Compound & Space group & Case & Functional & Remark & Result \\
\hline
amorphous In-Ga oxide (In:Ga = 1:2) & - & - & HISS & a learned potential made the glass; larger cells give narrower gaps & calculated E_g (incl. band tails) 3.90 eV \\
one Cl atom replacing one O atom in amorphous In-Ga-Zn oxide (In:Ga:Zn atomic ratio 5:1:3) & - & O site, original bond lengths 1.99 Å (Zn), 2.05 Å (In), 2.09 Å (In), Fermi energy at the CBM, relative to ½Cl2 and ½O2 & HISS & a learned potential made the glass; not checked against measurements; one site in one model & energy required to form the defect in charge state +1 1.39 eV \\
4H-SiC & - & interstitial N (N_{i}) diffusion, path: the lowest for long-range travel within one plane, charge 0 & HSE06 & a rival form or path lies close; the supercell may bias an open shell's anisotropy; not checked against measurements & ΔP_min, lowest principal value of the transition-state elastic dipole tensor less the orientational average of the ground-state one (P > 0 for expansion) -8.9 eV; ΔP_2 (ΔP_1 ≤ ΔP_2 ≤ ΔP_3), principal values of the saddle-point elastic dipole minus the orientation-averaged ground-state dipole, positive = expansive -7.5 eV; max. principal value of the migration dipole tensor, transition state minus orientational average of the ground state (> 0 for expansion) 11.5 eV \\
SiH2(NHtBu)2 adsorbed on bare rutile SnO2(110) & - & coverage 0.58 per nm², intact & HSE06-D3//r2SCAN+rVV10 & not checked against measurements; depends on the slab's thickness; at best metastable, as a reacted form is lower in r2SCAN+rVV10 & binding energy to the surface (negative if bound) -2.71 eV \\
bare RuAl(110) & - & surface Ru atom (bonded to 6 Al and 4 Ru, and to 3 C and Ru of the adsorbate; 0.4 Å above the adsorbate-free surface's top heavy atom) beside intact adsorbed Ru(EtCp)2, coverage 1.00 per nm² & r2SCAN ΔSCF on r2SCAN+rVV10 geometries & its lab check passed, but had no case like this; partly dissociated, with a bond stretched by over 18%; at best metastable, as a reacted form is lower & Ru 3d5/2 chemical shift referenced to the substrate's own Ru 3d5/2 line 0.79 eV; Ru 3d5/2 core-level shift excluding final-state screening, relative to the same line of the substrate 0.81 eV; final-state contribution to the Ru 3d5/2 core-level shift relative to the substrate peak -0.02 eV \\
amorphous SiO2 with 4.1 OH per nm² & - & reaction O-H* + MoO2Cl2 → O-MoO2Cl* + HCl at a full inhibitor layer of (3-aminopropyl)triethoxysilane (bound by APTES + H* → SiC7H18NO2* + C2H6O; 1.4 per nm²), less one molecule per cell,, 1.45 nm² cell, gas at 10 Pa & transition-state theory on r2SCAN+rVV10 & not checked against measurements; one patch of a glass that a learned potential made; the slab has a lower form; with estimated vibrations & Arrhenius activation energy for reaction from the adsorbed state (400 °C) 1.20 eV; log10 A (s⁻¹), reaction from the adsorbed state, 400 °C 13.2; log10[k(400 °C)/s⁻¹] for the adsorbed precursor state reacting 4.2; log k_b (base 10, backward reaction, s⁻¹) at 400 °C 8.9; log10 of the reaction probability at 400 °C -5.0 \\
reaction ZnCl2(C2H4)(g) → ZnCl(C2H4)(g) + Cl(g) & - & - & r2SCAN-D4//ωB97X-D3(BJ) & not checked against measurements & bond dissociation energy at 0 K 4.04 eV \\
SiH2(SiH3)-SiH3 + HF + H3O⁺ (aqueous Si–Si cleavage, Si cluster model) & - & direct reaction with 1 M pre-associated etchant without forming an adduct, 3 extra explicit solvent waters & DLPNO-CCSD(T)/CBS//B3LYP-D4 plus ωB97M-V/SMD solvation & this method missed its lab check; the change with temperature is unreliable & log10 of the Eyring rate constant per bond (s⁻¹) at 80 °C and 1 M preassociated etchant -10.9 \\
IrH(PF3) adsorbate on Ir(111) & - & - & rev-vdW-DF2 & some starts fell apart, so it may be short-lived & shortest bond between an Ir atom of the adsorbate and an Ir atom of the surface 2.52 Å; iridium–phosphorus bond length in the adsorbate 2.16 Å; fluorine–phosphorus bond length in the adsorbate 1.57 Å; iridium–hydrogen bond length in the adsorbate 1.61 Å \\
bare, unpassivated (0001) surface of the α polymorph of Al2O3 & - & surface Al atom (bonded to 3 O, and to N of the adsorbate; 0.2 Å above the adsorbate-free surface's top heavy atom) beside intact adsorbed N2, coverage = 0.73/nm2 & r2SCAN ΔSCF on r2SCAN+rVV10 geometries & its calibration, in a metal, may not carry over & Al 2p3/2 XPS peak position on a binding-energy scale zeroed at the adsorbate-free surface's vacuum level and calibrated with one measured line 78.99 eV \\
CuAl2 intermetallic & I4/mcm & H_i-O_i defect pair, θ phase, 96-atom host supercell & r2SCAN & not checked against measurements & E_bind for the most energetically favourable geometry found (positive if bound) 0.114 eV \\
clean Pt(111) surface & - & reaction Ru(PhEt)(Et-chd) → C16H21Ru* + H* (by C-H scission; Ru(PhEt)(Et-chd) = (1-ethyl-1,4-cyclohexadiene)(ethylbenzene)ruthenium), cell footprint 1.07 nm² & rev-vdW-DF2//r2SCAN+rVV10 & r2SCAN+rVV10 missed its lab check on barriers; crowded by its periodic images; its electronic state is in doubt; the adsorbed molecule has a nearly broken bond & E_TS − E_IS, with the adsorbed state as initial state (IS) 0.88 eV \\
amorphous HfO2 film surface with an areal OH density of 6.7/nm² & - & reaction MoO2Cl2 → MoO2Cl* + Cl* at a full inhibitor layer of butanethiol (bound by BuSH + OH* → C4H9S* + H2O; 3.3 per nm²), cell footprint 1.19 nm² & optB88-vdW//r2SCAN+rVV10 & not checked against measurements; one patch of a glass that a learned potential made & reaction energy before product desorption, relative to the separated reactants -0.69 eV \\
sinoite (Si2N2O) & - & Cr_{Si}, most stable geometry for each charge state & HSE06 & the supercell may bias an open shell's anisotropy; not checked against measurements & P_min (q = -1, E_F at VBM), lowest principal value of the elastic dipole tensor P_ij (P > 0 for expansion) 5.6 eV; second-largest principal value of the elastic dipole tensor P_ij at q = -1 with the Fermi level at the valence band edge (positive sign for expansion) 8.6 eV; elastic dipole tensor, max. principal value (q = -1, E_F at VBM, > 0 for expansion) 16.0 eV \\
diamond cubic Si & Fd-3m & Gd on Si's site, with the pure elements as reservoirs & HSE06 & not converged with the cell's size; the guest's 4f shell is frozen; not checked against measurements & formation energy (E_F = E_g/2) 2.57 eV; q minimizing the formation energy E_f(q) at E_F = E_g/2 above the VBM 0.00 e; formation energy E_f of the defect with charge +1 for a Fermi level at the top of the valence band 2.12 eV; formation energy E_f of the defect with charge 0 for a Fermi level at the top of the valence band 2.57 eV \\
polar dissociation of an isolated WF(NH2) molecule to W(NH2)⁺ and F⁻ by electron impact & - & - & CCSD(T)//ωB97X-D3(BJ) & not checked against measurements; a ground state's spin is unsure & 0 K thermochemical limit for the reaction 9.53 eV \\